Simulation summary

PBEsol run on Mg2Zn3O5 (space group I-4m2) finished: volume = 11.9 Å³ per atom